Simulation summary

DFT-r2SCAN run on orthorhombic Ba3Ag [Pnma, No. 62] (remark: the magnetic order is undecided) finished: magnetic moment = 0.2 μB/atom
DFT-r2SCAN run on Co4Pt [I4/m] finished: magnetic moment = 1.6 μB/atom
DFT-r2SCAN run on tetragonal LiMgAlF6 [P42nm, No. 102] finished: magnetic moment = 0.0 μB/atom
DFT-r2SCAN run on orthorhombic Ca4ZnGa3 [Pmm2, No. 25] finished: magnetic moment = 0.0 μB/atom
r2SCAN+U run on Mg4WO5 [I4/m] finished: magnetic moment = 0.0 μB/atom
DFT-r2SCAN run on orthorhombic Ca3Ga4O9 [Cmm2, No. 35] finished: magnetic moment = 0.0 μB/atom
DFT-r2SCAN run on tetragonal La3AgIn2Se8 [I-42d, No. 122] finished: magnetic moment = 0.0 μB/atom
DFT-r2SCAN run on orthorhombic V5MoGe2 [Amm2, No. 38] finished: magnetic moment = 0.3 μB/atom
r2SCAN+U+rVV10 run on cubic Ni6TiO8 [Fm-3m, No. 225] finished: magnetic moment = 0.0 μB/atom
r2SCAN+rVV10 run on Cs4Te3S3 [P21/m] finished: magnetic moment = 0.0 μB/atom
r2SCAN+rVV10 run on orthorhombic Cs2TlInAs2 [Ibam, No. 72] finished: magnetic moment = 0.0 μB/atom
DFT-r2SCAN run on rhombohedral Mg16Cr3S19 [R3, No. 146] (remark: the magnetic order is undecided) finished: magnetic moment = 0.3 μB/atom
DFT-r2SCAN run on Ca6Ta7N14 [P63/m] finished: magnetic moment = 0.0 μB/atom
DFT-r2SCAN run on orthorhombic La3AlPo6 [Cmc21, No. 36] finished: magnetic moment = 0.0 μB/atom
DFT-r2SCAN run on LiAl2TaN4 [Pmn21] finished: magnetic moment = 0.0 μB/atom
DFT-r2SCAN run on zinc-blende gallium(III) antimonide finished: magnetic moment = 0.0 μB/atom
DFT-r2SCAN run on Li4ScZn12Al12 [I-43m] finished: magnetic moment = 0.0 μB/atom
DFT-r2SCAN run on hexagonal Ir2B3 [P63/mmc, No. 194] finished: magnetic moment = 0.0 μB/atom
DFT-r2SCAN run on ZnPd2S3 [I-4m2] finished: magnetic moment = 0.0 μB/atom
rev-vdW-DF2 run on trigonal Y3C12As2 [P-3m1, No. 164] finished: magnetic moment = 0.0 μB/atom
DFT-r2SCAN run on tetragonal Mo2B [I4/mcm] finished: magnetic moment = 0.0 μB/atom
r2SCAN+U run on tetragonal Nb2VO6 [P42/mnm, No. 136] finished: magnetic moment = 0.0 μB/atom
DFT-r2SCAN run on trigonal Al3SiCN3 [P3m1, No. 156] finished: magnetic moment = 0.0 μB/atom
DFT-r2SCAN run on tetragonal Cs2PbSi [I-42d, No. 122] finished: magnetic moment = 0.0 μB/atom
r2SCAN+D4 run on rhombohedral Mo4P3Te2 [R-3m, No. 166] finished: magnetic moment = 0.0 μB/atom
r2SCAN+rVV10 run on tetragonal KGaTe2 [I4/mcm, No. 140] finished: magnetic moment = 0.0 μB/atom
DFT-r2SCAN run on trigonal CaMg2Bi2 [P-3m1, No. 164] finished: magnetic moment = 0.0 μB/atom
DFT-r2SCAN run on cubic RbHgZnF6 [F-43m, No. 216] (remark: the magnetic order is undecided) finished: magnetic moment = 0.0 μB/atom
r2SCAN+rVV10 run on tetragonal In2WN4 [P4122, No. 91] finished: magnetic moment = 0.0 μB/atom
DFT-r2SCAN run on TiMoTc2 [Fm-3m] finished: magnetic moment = 0.0 μB/atom
DFT-HSE06 run on monoclinic CaMo2O7 [P21, No. 4] finished: magnetic moment = 0.0 μB/atom
DFT-r2SCAN run on orthorhombic thallium(I) orthovanadate [Imm2, No. 44] finished: magnetic moment = 0.0 μB/atom